{"formula": "Ge2As2Te5", "sg": "P-3m1, No. 164", "xc": "PBEsol0", "calculated largest energy gap near the Fermi level [eV]": 1.161, "calculated occupied-unoccupied gap [eV]": 1.161}
{"formula": "Sr6HfO8", "sg": "Fm-3m, No. 225", "xc": "DFT-PBEsol", "εs": 14.3}
{"formula": "CaZn2Si2", "sg": "I4/mmm, No. 139", "case": "(100) face, 4.2 Å film", "xc": "DFT-HSE06", "calculated band gap Eg [eV]": 0.00}
{"formula": "Sr2CaAg2", "sg": "P4/mbm, No. 127", "case": "neutral calcium monovacancy, 30-atom cell, from the pure elements", "xc": "DFT-r2SCAN", "formation energy [eV]": 0.88}
{"formula": "BiSb2GaTe6", "sg": "P1, No. 1", "case": "substitutional arsenic on the tellurium site (site 2 of 6), 1 in 18", "xc": "DFT-HSE06", "remark": "doubtful: the cells may differ in a second way, such as a distortion that only some of them made, so their differences needn't come from the stated change", "electronic DOS in a window of about ±0.4 eV centered on the Fermi energy [states/eV per atom]": 0.251}
{"formula": "ordered GeTe0.5S0.5Se", "sg": "P2_1, No. 4", "xc": "PET-MAD-S 1.6+D3(BJ) (machine-learned potential)", "remark": "doubtful: the cell and its end members may not have kept one structure", "enthalpy of mixing ΔH_mix from the P21/c end members GeSSe and GeTeSe [meV per atom]": 8.684}
{"formula": "La2Ir3AgGa4", "sg": "P-4m2, No. 115", "case": "neutral gallium monovacancy (site 2 of 3), 30-atom cell", "xc": "DFT-HSE06", "electronic DOS in a window of about ±0.4 eV centered on the Fermi energy [states/eV per atom]": 0.523}
{"formula": "Ca3LaSn12", "sg": "P4/mmm, No. 123", "case": "neutral tin monovacancy (site 1 of 5), 32-atom cell, from the pure elements", "xc": "MACE-MPA-0 (machine-learned potential)", "formation energy [eV]": 0.56}
{"formula": "Ti3WAl2C2", "sg": "P3m1, No. 156", "case": "substitutional silver on the titanium site (site 2 of 3), 1 in 12", "xc": "AM05", "remark": "doubtful: it includes the strain energy of another functional's geometry", "ΔE_sub [eV]": 4.07}
{"formula": "Fe2P2O7", "sg": "C2/m", "case": "Sb substituting for P, 1 in 6", "xc": "DFT-HSE06", "total magnetic moment per cell [Bohr magnetons]": 24, "largest on-site spin moment [Bohr magnetons]": 3.736}
{"formula": "lithium hexafluoroplatinate(IV) (Li2PtF6)", "sg": "P4_2/mnm, No. 136", "case": "(100) face, 7.0 Å film", "xc": "mTASK", "VBM depth below vacuum [eV]": 7.83}
{"formula": "NiAlGe", "sg": "F-43m", "case": "(110) surface, 9.9 Å film", "xc": "DFT-PBEsol", "remark": "doubtful", "electronic DOS in a window of about ±0.2 eV centered on the Fermi energy [states/eV per atom]": 0.350}